GGA-PBEsol predicts that Fe2PtCu2Ni2 in C2/m, No. 12 has a formation energy per atom of -0.02 eV/atom.
HSE gives SnZr3Se6Te2 in P3m1, No. 156 (at 4.5 GPa) a computed E_g of 0.00 eV.
DFT-LDA gives KAgGe2H6 in Pm, No. 6 (remark: doubtful: it relaxed to a cell whose proportions differ from the given one's by over 8%) a V/N of 14.7 Å^3/atom.
GAM gives GeSc2Te4 in I-4m2, No. 119 an average electron effective mass of 0.56 m_e.